formula & system & functional & remark & initial-state O 1s binding-energy shift (relative to its element's mean in the defect-free film) [eV] & initial-state O 1s binding-energy shift (relative to the same atom without the defect) [eV] \\
\hline
indium gallium oxide (amorphous, 1 In per 5 Ga) & O atom (neighbours Ga at 1.94 Å (which has 3 O), Ga at 1.94 Å (5 O), In at 2.12 Å (6 O); 3.54 Å from the defect) at an O vacancy (charge 0; the missing O was bonded to 3 Ga; nearest metals Ga at 1.9 Å, Ga at 2.2 Å, Ga at 2.4 Å, Ga at 2.6 Å and Ga at 3.9 Å) & r2SCAN meta-GGA & not checked against measurements; a learned potential made the glass; with the core hole its sign may differ & -0.61 & -0.80 \\